When TeSe2 in C2/m (+2% uniaxial strain along [001], other dimensions held) is calculated with optB86b-vdW (remark: doubtful: it relaxed to a cell whose proportions differ from the given one's by over 8%), the elastic strain energy is 2.939 meV atom⁻¹ and the σ_uniaxial (tensile > 0) is 1.764 GPa.
When tetragonal SiS2 in I-42d (+0.8% biaxial strain in the (100) plane) is calculated with MACE-MPA-0 (machine-learned potential), the elastic strain energy is 0.627 meV atom⁻¹ and the mean in-plane normal stress in the tension-positive convention is 0.533 GPa.